First-principles data

## SrCuNiP2 (strontium copper nickel phosphide) (space group I-4m2), substitutional Zn on the Ni site, 1 in 5
MACE-MPA-0 (machine-learned potential) results
substitutional energy: 0.59 eV